Computed values

Hf2Si2O5N2 glass, reaction Hf-O + H2O → Hf-OH + H-O of one molecule with one Hf-O bond, for one typical 2.11 Å bond joining the target Hf (neighbors: 4 O, 2 N) to the leaving O (neighbors: 1 Si, 2 Hf, angles to this bond 97° and 100°) by transition-state theory on r2SCAN+rVV10 (remark: not checked against measurements; a learned potential made the glass; other bonds change too; the search is unsure in glasses with a metal; rough, as the saddle's unstable mode wasn't resolved; the attacked bond doesn't fully break; a higher saddle may lie on the way; no tunnelling or back reaction) => log10 of the rate per bond in s⁻¹ (in equilibrium with the gas at 1 bar, 400 °C) -4.5, log10 of the rate per bond in s⁻¹ (in equilibrium with the gas at 1 bar, 900 °C) -0.8
silicon (amorphous, hydrogenated, 10 at.% H, cell formula H12Si108), reaction Si-Si + H2 → Si-H + H-Si of one molecule with one Si-Si bond, one typical site, d(Si–Si) = 2.44 Å, attacked Si bound to 4 Si, leaving Si to 4 Si, ∠(attacked–leaving–neighbor) = 99°, 107°, 132° by transition-state theory on r2SCAN+rVV10 (remark: not checked against measurements; a learned potential made the glass; other bonds change too; some cells of the glass have a lower form; may be several orders of magnitude too high; the highest of 4 saddles; rough, as the saddle's unstable mode wasn't resolved; no tunnelling or back reaction) => log10 of the rate per bond in s⁻¹ (in equilibrium with the gas at 1 bar, 25 °C) -32.6
Al2SiO5 glass, reaction Si-O + H2O → Si-OH + H-O of one molecule with one Si-O bond, one typical bond, r = 1.61 Å, θ(Si–O–Si) = 144°, nearest neighbors of attacked Si: 4 O, of leaving O: 2 Si by transition-state theory on r2SCAN+rVV10 (remark: not checked against measurements; a learned potential made the glass; other bonds change too; the search is unsure in glasses with a metal; the highest of 2 saddles; a higher saddle may lie on the way; no tunnelling or back reaction) => log10 of the rate per bond in s⁻¹ (in equilibrium with the gas at 1 bar, 400 °C) -5.9, log10 of the rate per bond in s⁻¹ (in equilibrium with the gas at 1 bar, 900 °C) -0.1
Ta2O5 glass, reaction Ta-O + NH3 → Ta-NH2 + H-O of one molecule with one Ta-O bond, for one 2.04 Å Ta–O bond chosen for its low-energy transition state, attacked Ta coordinated by 6 O, leaving O by 2 Ta, Ta–O–Ta angle 159° by transition-state theory on r2SCAN+rVV10 (remark: not checked against measurements; a learned potential made the glass; other bonds change too; may be several orders of magnitude too high; the search is unsure in glasses with a metal; rough, as the saddle's unstable mode wasn't resolved; the attacked bond doesn't fully break; includes a lasting rearrangement of the glass; a higher saddle may lie on the way; no tunnelling or back reaction) => log10 of the rate per bond in s⁻¹ (in equilibrium with the gas at 1 bar, 25 °C) 2.3